{"formula": "AgGe2Na3S6", "sg": "P1, triclinic", "xc": "rSCAN", "remark": "doubtful: it includes the strain energy of another functional's geometry", "ΔE_mix vs. Cmc21 Ag2GeS3 and Cmc21 Na2GeS3 [meV atom⁻¹]": 10.37}
{"formula": "Ag3Ge2NaS6", "sg": "P1, triclinic", "xc": "r2SCAN0", "remark": "doubtful: it includes the strain energy of another functional's geometry", "ΔE_mix vs. Cmc21 Ag2GeS3 and Cmc21 Na2GeS3 [meV atom⁻¹]": 7.094}